DFT results

Compound; Symmetry; Method; Result
Ca4AuIn3; P4/mmm, tetragonal; DFT-r2SCAN; DOS at the Fermi level (SOC included) 0.48 per eV per atom
Ba2HfTiSe6; R-3m, rhombohedral; r²SCAN+rVV10; DOS at the Fermi level (SOC included) 0.04 per eV per atom
WNi2Ir; Pmmn, orthorhombic; DFT-r2SCAN; "DOS at the Fermi level (SOC included) 0.73 per eV per atom; cohesion energy calculated with SO coupling 5.93 eV/atom"
Li8Hg3; R-3m, rhombohedral; DFT-r2SCAN; DOS at the Fermi level (SOC included) 0.37 per eV per atom
CaPtZnSi2; I-4m2, tetragonal; DFT-r2SCAN; "DOS at the Fermi level (SOC included) 0.28 per eV per atom; cohesion energy calculated with SO coupling 4.29 eV/atom"
YSb4Te7; P-3m1; r²SCAN+rVV10; DOS at the Fermi level (SOC included) 0.34 per eV per atom
Ca2PtAuN; P4/mmm; DFT-r2SCAN; DOS at the Fermi level (SOC included) 0.37 per eV per atom
Hf2ZnSi2; C2/m, monoclinic; DFT-r2SCAN; "DOS at the Fermi level (SOC included) 0.20 per eV per atom; cohesion energy calculated with SO coupling 5.18 eV/atom"
Rh5Ir4Cu; P4/mmm; DFT-r2SCAN; "DOS at the Fermi level (SOC included) 1.05 per eV per atom; cohesion energy calculated with SO coupling 5.58 eV/atom"
Sr2GeSbTe5; Cmc2_1, orthorhombic; r²SCAN+rVV10; DOS at the Fermi level (SOC included) 0.17 per eV per atom
CaPt2In7; I4/mmm, tetragonal; DFT-r2SCAN; DOS at the Fermi level (SOC included) 0.46 per eV per atom
Sr3Au2Sn7; P2/m, monoclinic; DFT-r2SCAN; DOS at the Fermi level (SOC included) 0.32 per eV per atom
Sr2Ir2Si2B; C2/m, monoclinic; DFT-r2SCAN; DOS at the Fermi level (SOC included) 0.30 per eV per atom
Y4Ir7Sn6; Im-3m, cubic; DFT-r2SCAN; DOS at the Fermi level (SOC included) 0.35 per eV per atom
Ca2Bi4Sb; I4/mmm; r²SCAN+rVV10; DOS at the Fermi level (SOC included) 0.45 per eV per atom
Fe2Pt9Au; P4/mmm, tetragonal; DFT-r2SCAN; DOS at the Fermi level (SOC included) 0.74 per eV per atom
La3CoSn; P-1, triclinic; DFT-r2SCAN; DOS at the Fermi level (SOC included) 0.69 per eV per atom
Sc5Au4Ga; P4/mmm, tetragonal; DFT-r2SCAN; DOS at the Fermi level (SOC included) 0.59 per eV per atom
BaNiRhSb2; I-4m2, tetragonal; DFT-r2SCAN; DOS at the Fermi level (SOC included) 0.75 per eV per atom
Pt2GeSi; Pmc21; DFT-r2SCAN; DOS at the Fermi level (SOC included) 0.23 per eV per atom
CrPt12Sn3; P4/mmm, tetragonal; DFT-r2SCAN; DOS at the Fermi level (SOC included) 0.71 per eV per atom
PdTe2; Pa-3; DFT-r2SCAN; DOS at the Fermi level (SOC included) 0.43 per eV per atom
stannite Ag2ZnSnTe4; -; r²SCAN+rVV10; DOS at the Fermi level (SOC included) 0.013 per eV per atom
Pd2Au3Ga2; C2/m, monoclinic; DFT-r2SCAN; DOS at the Fermi level (SOC included) 0.29 per eV per atom